RPBE//rev-vdW-DF2 predicts that Ru(cyclo-C(CHCH3)CHCHCHCHCH)(CH2CHCHCH2)* → Ru(CH2CHCHCH2)* + cyclo-C(CHCH3)CHCHCHCHCH* on Ru(0001) (remark: this method puts whole depositions too far uphill) has a Δ_rE for separately adsorbed species of -0.73 eV.
optB88-vdW//r2SCAN+rVV10 predicts that the reaction MoCl5 → MoCl4* + Cl* at a full inhibitor layer of acetic acid (bound by AcOH → C2H3O* + O* + ½ H2; 3.9 per nm²), less one molecule per cell, on bare Mo(110) (1.54 nm² cell) (remark: not checked against measurements; its electronic state is in doubt; the inhibitors move aside, over an unknown barrier) has an adsorbed-product state energy with respect to the isolated reactants of -4.13 eV.
r2SCAN+rVV10 predicts that the reaction O-H* + Ru(acac)3 → O-Ru(acac)2* + Hacac (Ru(acac)3 = tris(acetylacetonato)ruthenium) at a full inhibitor layer of acetic acid (bound by AcOH + OH* → C2H3O2* + H2O; 3.4 per nm²), less one molecule per cell, on OH-terminated amorphous SiO2 (4.1 OH nm⁻²) (supercell area of 1.45 nm²) (remark: not checked against measurements; one patch of a glass that a learned potential made; the slab has a lower form) has an adsorbed-product state energy with respect to the isolated reactants of -0.35 eV and an overall energy change of reaction from isolated reactants to isolated products of 0.14 eV.